First-principles data

reaction Ru(MeCp)* → Ru* + (MeCp)* on Ru(0001) by rev-vdW-DF2 (remark: DFT didn't follow the whole path) → Ru-C bond length in the transition state (breaking bond) 2.35 Å, ν_imag of the transition state (magnitude, slab frozen) 91 cm⁻¹, net atomic Bader charges summed over the adsorbate in the transition state -0.41 e, zero-point vibrational energy correction to the forward reaction barrier -0.13 eV
gas-phase reaction Zr(SiMe3)(OMe)3 → Zr(OMe)3 + SiMe3 by r²SCAN-D4//PBE0-D3(BJ) (remark: not checked against measurements) → bond dissociation enthalpy (BDE) at 298 K 221.9 kJ mol⁻¹
gas-phase reaction HfCpCl3 + HOSiH2OSiH2OH → Hf(OSiH2OSiH2OH)Cl3 + CpH, second reactant: a molecular model of a pair of neighbouring silanols; surface modeled: silica by ωB97X-D3(BJ) → bond length r(Hf–C) (reactant 1, reacting bond) 2.47 Å, first-reactant Mayer bond order for the Hf–C bond that undergoes reaction 1.82, Hirshfeld partial charge on the Hf atom of the first reactant 0.56 e, H-O distance (shorter reacting bond in the second reactant) 0.96 Å, H-O Mayer bond order (shorter reacting bond in the second reactant) 0.94, H-O distance (longer reacting bond in the second reactant) 0.97 Å
the second transition state in the aqueous cleavage of the Ga-As bond of Ga(OH)2(H2O)-AsH2 (a cluster model of GaAs) by water (helped by NH3), 3 further explicit waters, etchant at 1 mol/L, hydrolysis; at this point: Ga-As breaks by B3LYP-D4/C-PCM → d(Ga–As) for the bond to the leaving group 3.101 Å, imaginary-mode frequency νi (magnitude) 37 cm⁻¹
low-density amorphous InGaZnO₄ (5.53 g/cm³), O atom (bonded to 1 In, 1 Ga and 2 Zn; 3.11 Å from the defect) at interstitial H (charge -1; as a hydroxyl; nearest metals Zn at 2.3 Å, Zn at 2.4 Å, Ga at 3.0 Å, In at 3.0 Å and Zn at 3.0 Å) by r2SCAN (remark: not checked against measurements; a learned potential made the glass; metals trap two of the electrons, and in HSE06 such forms are almost never as stable as charge +1; includes a lasting rearrangement of the glass; without the cell's charged background, about 0.2 eV higher per unit of positive charge; with the core hole its sign may differ) → ΔEB(O 1s, initial state) with respect to the pristine-film O average -0.19 eV, ΔEB(O 1s, initial state) with respect to the same site in the defect-free cell -0.20 eV
pristine Pt(111), MoO2Cl2 adsorbed on a full inhibitor layer of acetylacetone (enol) (bound by Hacac → C5H7O2* + ½ H2; 2.4 per nm²), 1.67 nm² cell by optB88-vdW//r²SCAN+rVV10 (remark: not checked against measurements) → molecular ΔE_ads (negative for binding) -0.79 eV
α-cristobalite SiO2(101) with 4.9 single silanols per nm², band of the Si-O stretch of OH bonded to Si (mixed with the bend of OH bonded to Si; motion of the slab's own bonds; the lower in wavenumber of 2 such; one mode per cell) at the reacting site after the step Hf-O-H* + ZrCl4 → Hf-O-ZrCl3* + HCl (earlier: HfCl4 binds at O-H and loses Cl as HCl, then H2O replaces the grafted group's Cl with OH, releasing HCl (three times)), 1.6 nm² cell by PBEsol (remark: such values missed their lab check in r2SCAN+rVV10; the product may have lower forms) → harmonic vibrational wavenumber ν̃ 906 cm⁻¹
monoclinic ZrO₂, F substitutional on O, charge 0, spin 1/2, on the O site with 3 Zr at a mean 2.09 Å, about C1 symmetry, nucleus: Zr with 7 O at 2.08 to 2.27 Å, 3.25 Å from the atom with the most spin by HSE06 (remark: hardly checked against measurements for such a metal; much of the isotropic part may be the PAW potential's error; the isotropic part is numerically unsure by about 3 MHz; the orbital term is left out, and may be large; the isotropic part lacks core polarization) → ⁹¹Zr principal hyperfine coupling constant of smallest magnitude 15.5 MHz, intermediate-magnitude principal value of the ⁹¹Zr hyperfine tensor 31.8 MHz, ⁹¹Zr principal hyperfine coupling constant of largest magnitude 35.9 MHz
Si at the Σ5 symmetric tilt grain boundary on the (210) plane with [001] tilt axis in fcc Cu, one solute atom per 0.86 nm² by RPBE (remark: only its sign in r2SCAN was checked against measurements) → Rice-Wang embrittlement energy per solute atom, signed negative for embrittlers and positive for cohesion enhancers, solute at its lowest-energy site on either fracture surface 0.05 eV
gaseous CuMe⁺, doublet, cation of: methylcopper by ωB97X-D3(BJ) → charge on the Cu atom from Hirshfeld population analysis (HPA) 0.81 e, Hirshfeld charge of the methyl ligand 0.18 e, Hirshfeld ρs(Cu) 0.41, Hirshfeld spin population on the methyl ligand 0.59
Cl⁻-induced Ti–N scission under aqueous conditions in the Ti(OH)₃-NHTi(OH)₃ cluster model of an oxidized titanium nitride surface, 3 further explicit waters, etchant at 1 mol/L, a path on which the metal first binds the new group by ωB97M-V/SMD//B3LYP-D4 (remark: this method missed its lab check; includes the metal's uptake of water; the metal may hold too few waters; forms with a further bridge, which can be much lower, were left out) → ΔGRC relative to isolated reactants (T = 25 °C) -15.7 kJ mol⁻¹, relative Gibbs energy of TS1 (Ti-Cl formation, 25 °C, separated reactants taken as zero) 45.7 kJ mol⁻¹, free-energy difference at 25 °C (first intermediate, with the bond intact and a non-water entering group attached to the metal, minus separated reactants) 30.6 kJ mol⁻¹, TS2 free energy vs. free reactants (2 H transfers, 25 °C) 100.3 kJ mol⁻¹, G(INT2) − G(separated reactants) at 25 °C (bond intact, new non-aqua ligand on the metal) -12.5 kJ mol⁻¹, Gibbs free energy change from the isolated reactants to transition state 3 (titanium–nitrogen bond scission) at 25 °C 8.2 kJ mol⁻¹
tetragonal Cu2 Sc1 (I4/mmm, No. 139) by LAK (remark: not checked against measurements) → combined area of the spin-up and spin-down Fermi surfaces 21.3 Å⁻², mean Fermi velocity vF 6.40 ×10⁵ m/s, electronic density of states at the Fermi energy, N(EF) 0.348 states/(eV atom)
EtSH adsorbed on bare β-Mo2N(001), coverage 0.69 per nm², intact by r²SCAN+rVV10 (remark: the surface is metastable, as it has a lower form; at best metastable, as a reacted form is lower in r2SCAN+rVV10) → Q_Bader(adsorbate), net -0.05 e, Δφ upon adsorption -0.55 eV
beta-Si₃N₄ (P6₃/m, No. 176), N-site vacancy neighboring a Ge substitutional on Si, on the N site with 3 Si neighbours at a mean 1.73 Å, net spin 0 μB at charge +1 and 1 μB at charge 0, in a metastable form at charge +1 by HISS → mass-weighted displacement ΔQ between charge states +1 and 0 2.63 amu^½ Å, maximum atomic displacement between charge states +1 and 0 0.37 Å
P21/c-phase Hf₀.₅Zr₀.₅O₂ doped with tin (6.25% of cations) and containing uncompensated oxygen vacancies (3.12% of oxygen sites), stress-free, one quasi-random Hf15Zr15Sn2O62 cell by LDA (remark: not checked against measurements) → energy relative to the polar orthorhombic Pca2_1 phase -24.6 meV per formula unit
one Mn atom on free-standing monolayer h-BN with a single N vacancy, where it lands from below by r²SCAN+rVV10 (remark: this method missed its lab check) → signed height from the midplane of the layer, positive above -1.52 Å
Si–H bond-breaking reaction of the model silicon cluster Si(SiH₃)₂(OH)-H with water in the aqueous phase, 3 further explicit waters, in pure water, associative path by ωB97M-V/C-PCM//B3LYP-D4 (remark: this method missed its lab check; in ωB97M-V/SMD it lies below a neighboring minimum, so is no barrier from that side) → Gibbs free energy of the first transition state (Si-O bond formation and 2 H transfers) relative to the separated reactants at 25 °C 98.1 kJ mol⁻¹
gaseous Mo(NH2)3⁺, triplet, cation of: triamidomolybdenum by B2GP-PLYP-D3(BJ)//ωB97X-D3(BJ) (remark: the singlet is spin-contaminated, so the true gap is probably about twice this) → singlet energy relative to the triplet (without ZPE) 0.32 eV
amorphous InGaZnO_x (In/Ga/Zn molar ratio 5/1/6), O atom (bonded to 3 In and 1 Ga; to 2 In and 1 Ga without the defect; 2.97 Å from the defect) at an O vacancy holding two H (charge +2; as one H on metal and a hydroxyl; the missing O was bonded to 1 In, 1 Ga and 1 Zn; nearest metals Zn at 1.7 Å, Ga at 2.0 Å, In at 2.8 Å, Zn at 3.3 Å and Zn at 3.3 Å) by LAK on r²SCAN geometries (remark: such values missed their lab check; a learned potential made the glass) → ¹⁷O quadrupolar coupling constant C_Q -4.01 MHz
monoclinic ZrO2(010) between TiN(001) electrodes, Zr atom (bonded to 6 O at 2.05 to 2.21 Å; 3.5 Å into the monoclinic ZrO2(010) from the electrode's outer plane) in a stack by LAK ΔSCF on r²SCAN geometries (remark: atoms' shifts narrowly missed their lab check; one small model of the interface; the stack has a lower, rebuilt form; the stack's own moments are left out; a final state screened by an electron from the metal, up to 1 eV under the poorly screened one; the oxide's binding energies are probably too high) → Fermi-referenced Zr 3d binding energy of the solid minus the vacuum-referenced value for ZrF₄ gas -9.01 eV
orthorhombic Si2 Ti1 (Fddd, No. 70), Ti-site vacancy, with a the shortest axis and c the longest by r2SCAN (remark: this method missed its lab check on diffusion in compounds) → defect formation energy (effective), E_f^eff, for the on-stoichiometry crystal at 300 °C 2.61 eV
bare W(110) versus amorphous Si3N4 with 4.3 NH2 and 4.3 NH per nm², initial uptake of TaCl5 after the inhibitor (dimethylamino)trimethylsilane (100 Pa; a layer with a one-molecule gap in each cell wherever it stays), precursor at 10 Pa by transition-state theory on optB88-vdW//r²SCAN+rVV10 (no better than guessing on published processes) (remark: r2SCAN+rVV10 missed its lab check on sticking probabilities; first steps on ideal surfaces, not a film's selectivity; one patch of a glass that a learned potential made; the slab has a lower form; this approach missed its lab check on selectivity; uptake on W(110) may be too high) → orders of magnitude by which uptake on W(110) is faster than on Si₃N₄ at 250 °C 0.0, orders of magnitude by which uptake on W(110) is faster than on Si₃N₄ at 400 °C 0.0, orders of magnitude by which uptake on W(110) is faster than on Si₃N₄ at 550 °C 0.1
a free-standing (100) film of 9 cation layers cut from anatase (I41/amd) TiO2, bare by r²SCAN+rVV10 (remark: not checked against measurements; the k-mesh can miss a band edge) → average ionization potential of the two surfaces 7.37 eV, EA (average of both surfaces) 4.76 eV, theoretical electronic band gap (counting any surface states) 2.60 eV
rutile MgF2 (P42/mnm), interstitial Si by HSE06 → shortest Si–F bond length, q = +4 1.67 Å, shortest Si–F bond length, q = +2 1.68 Å, shortest Si–F bond length, q = +1 1.81 Å, shortest Si–F bond length, q = 0 1.92 Å, shortest Si–F bond length, q = -2 2.11 Å, shortest Si–Mg bond length, q = -3 2.50 Å